DFT results

Within PET-OMat-S (machine-learned potential), CaEu5Zn4Ga2 (space group No. 139) is found to have a shear modulus (Hill average) of 23.42 GPa, a Young's modulus (Hill average) of 56.82 GPa, a highest zone-centre vibration of the computed cell of 155.7 cm⁻¹, an energy of mixing from Ca3Zn2Ga and Eu3Zn2Ga in the P4/mmm structure of 0.426 meV/atom, a Poisson's ratio (Hill average) of 0.213 and a longitudinal speed of sound in a polycrystal of 3.185 km/s.
Pt5Ga (space group No. 65) was studied in DFT-HSE06, where its formation energy equals -0.39 eV/atom.
Experimentally, ZnSe0.5Te0.5 (alloy, F-43m) has a band gap of 2.12 eV. Zn2SeTe (space group No. 123) was studied in TASK, where its theoretical band gap equals 0.00 eV.
Within DFT-HSE06, MgPbSn2Te4 (space group No. 10) (remark: doubtful: it includes the strain energy of another functional's geometry) is found to have a formation energy of -0.47 eV/atom.
Within DFT-HSE06, Zr3NbAl2C2 (space group No. 156) is found to have a theoretical band gap of 0.00 eV.
GaAl2BP4 (space group P3m1) was studied in DFT-HSE06, where its theoretical band gap equals 1.57 eV.
BaMgAg2In2 (space group P-3m1) was studied in PET-MAD-S 1.6 (machine-learned potential), where its shear modulus (Hill average) equals 16.81 GPa, its Young's modulus (Hill average) equals 44.98 GPa, its elastic constant C11 equals 85.78 GPa, its elastic constant C12 equals 42.34 GPa, its elastic constant C13 equals 25.48 GPa and its elastic constant C33 equals 66.57 GPa.
Within TM, Hf3VP4 (space group No. 156) is found to have a density of states within about 0.2 eV of the Fermi level of 0.478 states/eV per atom, a spin polarisation near the Fermi level of 41.64 % and a largest spin moment on one atom of 0.779 μB.
Within DFT-r2SCAN, SbRuO3 (space group No. 161) is found to have a volume of 12.0 Å³/atom.
Within DFT-r2SCAN, YHf2N3 (space group No. 164) (+1% uniaxial deformation along [0001]) is found to have a volume of 12.5 Å³/atom.
Within DFT-PBEsol, CuAlSeS (space group Cc) is found to have a static dielectric constant of 9.5.
Within r2SCAN+D3(BJ)-ATM, Mg2GeSiN4 (space group No. 82) is found to have an electron effective mass of 0.36 m_e.